| Formula | System | Theory | Remark | Result |
|---|---|---|---|---|
| methylated amorphous SiO2 (a model of SiOCH), with 2.8 Si-CH3 and 1.4 OH per nm², carrying the product of O-H* + Ru(dmbd)(CO)3 → O-Ru(CO)3(dmbd·H)* | reaction Ru(CO)3(dmbd·H)* + H2 → RuH(CO)3* + dmbd·H2, 1.45 nm² supercell | r2SCAN+rVV10 | not checked against measurements; one patch of a glass that a learned potential made; the slab may have a lower form | ΔE_r for forming the adsorbed products from the non-interacting reactants 0.09 eV; reaction energy from the separated reactants to the separated products 0.89 eV; E_des of the gaseous product 0.79 eV |
| CH₂CH* → CH₂* + CH* on Si-terminated CoSi₂(111) | - | r2SCAN+rVV10//rev-vdW-DF2 | not checked against measurements | ΔE_r (each adsorbed species calculated separately) 0.92 eV |
| reaction Mo(C6H6)* + O* → Mo(cyclo[CCHCHCHCHCH])* + OH* on Mo(110) | - | rev-vdW-DF2 | this method puts whole depositions too far uphill | ΔE_r (each adsorbed species calculated separately) 0.73 eV |
| decomposition of surface-bound C₂H₂ to 2 surface-bound CH fragments on the Cu(111) facet | - | RPBE//rev-vdW-DF2 | not checked against measurements | ΔE_r (each adsorbed species calculated separately) 1.82 eV |
| process MoO(NH₂)(OH)(a) → MoO(H₂O)(NH)(a) on a β-Mo₂N(001) slab terminated by Mo/N | - | optB88-vdW//rev-vdW-DF2 | this method puts whole depositions too far uphill | ΔE_r (each adsorbed species calculated separately) 0.78 eV |
| surface reaction IrF₆* + H* ⟶ IrF₅* + HF* on the Ir(111) slab | - | rev-vdW-DF2 | this method puts whole depositions too far uphill | ΔE_r (each adsorbed species calculated separately) -0.64 eV |
| bare Ru(0001) | reaction Si(nBu)(OH)3 → C4H11O3Si* + H* (by O-H scission; Si(nBu)(OH)3 = butyltrihydroxysilane), 1.01 nm² cell | r2SCAN+rVV10 | not checked against measurements | ΔE_rxn (separated reactants → adsorbed products, surface annealed) -2.53 eV |
| clean W(110) | reaction SiH2(NEt2)2 → SiH2(NEt2)* + NEt2* (SiH2(NEt2)2 = bis(diethylamino)silane) at a full inhibitor layer of (dimethylamino)trimethylsilane (bound by SiMe3(NMe2) → SiC5H14N* + ½ H2; 2.0 per nm²), 1.48 nm² supercell | rev-vdW-DF2//r2SCAN+rVV10 | not checked against measurements; other bonds change too; the inhibitors move aside, over an unknown barrier | ΔE_r for forming the adsorbed products from the non-interacting reactants -1.34 eV |
| the reaction Sc(CH3NC(CH3)NCH2)(Me-amd)2* → Sc(Me-amd)2* + CH3NC(CH3)NCH2* on Al/Sc-terminated Al3Sc(111) | Me-amd: N,N'-dimethylacetamidinate | optB88-vdW//rev-vdW-DF2 | this method puts whole depositions too far uphill | ΔE_r (each adsorbed species calculated separately) -0.24 eV |
| amorphous HfO₂ with 6.7×10¹⁴ OH/cm² | reaction O-[C3H9Si]* + Hf(NMe2)4 → O-Hf(NMe2)3* + [C3H9Si]NMe2 (Hf(NMe2)4 = tetrakis(dimethylamido)hafnium) at a full inhibitor layer of (diethylamino)trimethylsilane (bound by SiMe3(NEt2) + H* → SiC3H9* + C4H11N; 2.5 per nm²), 1.19 nm² supercell | optB88-vdW//r2SCAN+rVV10 | not checked against measurements; one patch of a glass that a learned potential made; other bonds change too | ΔE_r for forming the adsorbed products from the non-interacting reactants -0.53 eV; reaction energy from the separated reactants to the separated products -0.20 eV |
| a-Si₃N₄ with 4.3 NH₂/nm² and 4.3 NH/nm² | reaction N-H* + HfI4 → N-HfI3* + HI at a full inhibitor layer of acetylacetone (enol) (bound by Hacac + NH2* → C5H7O2* + NH3; 3.4 per nm²), less one molecule per cell,, 1.16 nm² supercell | r2SCAN+rVV10 | not checked against measurements; its edge-sharing tetrahedra may be unusually reactive; one patch of a glass that a learned potential made; the slab has a lower form | reaction energy from the separated reactants to the separated products 0.15 eV |
| *SiF₃CH₃ → *CH₃ + *SiF₃ on the Si-terminated (111) facet of C54-TiSi₂ | - | r2SCAN+rVV10//rev-vdW-DF2 | not checked against measurements | ΔE_r (each adsorbed species calculated separately) 0.07 eV |
| clean (100) surface of TiN | reaction [C4H9S]* + ZrCl4 → Cl* + [C4H9S]ZrCl3* at a full inhibitor layer of butanethiol (bound by BuSH → C4H9S* + ½ H2; 5.6 per nm²), less one molecule per cell,, 1.78 nm² supercell | r2SCAN+rVV10 | not checked against measurements; other bonds change too; the reference layer relaxed to a lower form | reaction energy from the separated reactants to the separated products 0.83 eV |
| Al(CH₃)₃Br* → Al(CH₃)₃* + Br* step on the Al-terminated γ-TiAl(110) slab | - | optB88-vdW//rev-vdW-DF2 | this method puts whole depositions too far uphill | ΔE_r (each adsorbed species calculated separately) -0.15 eV |
| InF₃(011̄2) surface | ligand transfer F* + Hacac → acac* + HF, which hands acac to a top In atom (originally bonded to 6 F), 1.17 nm² surface cell | HSE06-D3(BJ)//r2SCAN+rVV10 | not checked against measurements; the product has a lower form | reaction energy from the separated reactants to the separated products 0.36 eV; desorption energy of the volatile product 1.04 eV |
| dissociation of adsorbed cyclo[CH₂CH₂CH₂CHCH] into cyclo[CH₂CH₂CHCHCH]* and H* on Al/Ni-terminated NiAl(110) | - | RPBE//rev-vdW-DF2 | not checked against measurements | ΔE_r (each adsorbed species calculated separately) 0.93 eV |
| otherwise adsorbate-free Si(001)-(2×1) | reaction H* + H* → H2(g) (recombinative desorption) at facing atoms of two dimer rows (Si-H and Si-H), 2.36 nm² surface cell | r2SCAN+rVV10 | not checked against measurements; a bare dimer is flat rather than buckled in some state; a state with two lone dangling bonds may have a lower, spin-polarized form | ΔE_rxn (separated products) 1.91 eV |
| amorphous Al₂O₃ with 7.2×10¹⁴ OH/cm² | reaction O-[C10H23Si]* + MoCl5 → O-MoCl4* + [C10H23Si]Cl at a full inhibitor layer of (dimethylamino)dimethyl(octyl)silane (bound by SiMe2(nOct)(NMe2) + H* → SiC10H23* + C2H7N; 2.7 per nm²), less one molecule per cell,, 1.11 nm² supercell | rev-vdW-DF2//r2SCAN+rVV10 | not checked against measurements; energies may be too low, as the slab itself rearranged; one patch of a glass that a learned potential made; the separated products may be too high; the slab has a lower form | reaction energy from the separated reactants to the separated products -0.35 eV |
| cyclo[C(CH₂CH₃)(SiI)CHCHCHCH](ad) → C2H5C5H4(ad) + SiI(ad) on NiSi₂(111) (Si-terminated) | - | optB88-vdW//rev-vdW-DF2 | not checked against measurements | ΔE_r (each adsorbed species calculated separately) 0.09 eV |
| Si(001)-2×1 surface with a single subsurface P atom beneath the reactive site, otherwise clean | reaction Cl* + H* → HCl(g) (recombinative desorption) at the two atoms of one dimer (Si-Cl and Si-H), 2.36 nm² surface cell | r2SCAN+rVV10 | not checked against measurements | ΔE_rxn (separated products) 2.98 eV |
| clean, fully strained Si₀.₅Ge₀.₅(001)-2×1, lattice-matched in plane to Si (strain −2.0%) | reaction P (adatom) + Si (top layer) → P (top layer) + Si (adatom) (an adatom's exchange into the top layer), 2.36 nm² surface cell | RPBE//r2SCAN+rVV10 | not checked against measurements; one random arrangement of the alloy | reaction energy ΔE 0.00 eV; ΔE to the best-site product found -0.13 eV |
| N₂(ads) → 2 N(ads) on Rh(111) covered with 4.0 NH nm⁻² | surface cell area 1.01 nm² | r2SCAN+rVV10//rev-vdW-DF2 | not checked against measurements; the slab's lower magnetic state isn't used | ΔE_r (each adsorbed species calculated separately) -0.30 eV |
| Ge(100)-(2×1), with one H on each dimer atom | reaction Ge-H* + PCl3 → Ge-Cl* + PHCl2, 1.28 nm² cell | r2SCAN+rVV10 | not checked against measurements | ΔE_r for forming the adsorbed products from the non-interacting reactants -0.75 eV; reaction energy from the separated reactants to the separated products -0.44 eV; E_des of the gaseous product 0.31 eV |
| dissociation of adsorbed HBr into adsorbed Br and H on Si-terminated hexagonal MoSi₂(101̄1) | - | rev-vdW-DF2 | not checked against measurements; the surface itself rearranges | ΔE_r (each adsorbed species calculated separately) -1.60 eV |
| bond-breaking step that turns adsorbed SiH₂Cl₂ into adsorbed SiHCl₂ plus hydrogen adatom on Si/Ti-terminated Ti₅Si₃(0001) | - | r2SCAN+rVV10//rev-vdW-DF2 | not checked against measurements; run without spin, with rev-vdW-DF2's change with spin added; the program warned about an electronic state | ΔE_r (each adsorbed species calculated separately) -1.27 eV |
| the reaction SiBr2N(CH3)2* → SiBrN(CH3)2* + Br* on Si-terminated TaSi2(10-12) | - | r2SCAN+rVV10//rev-vdW-DF2 | not checked against measurements | ΔE_r (each adsorbed species calculated separately) -0.45 eV |
| surface reaction CH₃N(C)CHCN(CH₂)CH₃* + O* ⟶ CH₃N(C)CHCN(CH)CH₃* + OH* on the Co(0001) slab | - | rev-vdW-DF2 | not checked against measurements | ΔE_r (each adsorbed species calculated separately) 0.13 eV |
| loss of chlorine to the surface, cyclo[C(CH₂CH₃)(SiCl₂)CHCHCHCH]* → cyclo[C(CH₂CH₃)(SiCl)CHCHCHCH]* + Cl*, on Ni-terminated δ-Ni₂Si(100) (axes b < a < c) | - | RPBE//rev-vdW-DF2 | not checked against measurements | ΔE_r (each adsorbed species calculated separately) 0.00 eV |
| Si₂₂C₂₂O₃₃H₆₆ model of organosilicate glass (SiCOH) with a methyl-to-silicon ratio of 1 | reaction Si-CH3 + H2 → Si-H + CH4 of one molecule with one Si-CH3 bond, lowest value found among bonds of this type | r2SCAN+rVV10 | this method missed its lab check on reaction energies; the glass is a bond-switching model | final-state energy relative to the free reactant molecule and pristine glass (by-product in the gas phase, negative if exoergic) -0.13 eV |
| a-SiN:H with 20 at.% H (Si₄₄N₆₂H₂₆ model) | reaction Si-N + CH3OH → Si-OCH3 + H-N of one molecule with one Si-N bond, for one typical Si–N bond of length 1.74 Å, Si bound to 1 H and 3 N, departing N bound to 3 Si, Si–N–Si angles of 111° and 126° to this bond | r2SCAN+rVV10 | this method missed its lab check on reaction energies; the glass is a bond-switching model; the attacked bond doesn't fully break | reaction energy ΔE referenced to the isolated molecule and the bare glass, negative if favorable 2.10 eV |
| the reaction SiICH3* → SiCH3* + I* on Si-terminated TiSi(210) (axes b < c < a) | - | RPBE//rev-vdW-DF2 | not checked against measurements | ΔE_r (each adsorbed species calculated separately) 0.38 eV |
| Si₃₂P₄O₇₄ model of phosphosilicate glass with one phosphorus atom per eight silicon atoms | reaction Si-O + HCl → Si-Cl + H-O of one molecule with one Si-O bond, lowest value found among bonds of this type | PBE0-D3(BJ) on r2SCAN+rVV10 geometries | the same calculation in r2SCAN+rVV10 missed its lab check on reaction energies; the glass is a bond-switching model | reaction energy ΔE referenced to the isolated molecule and the bare glass, negative if favorable -0.26 eV |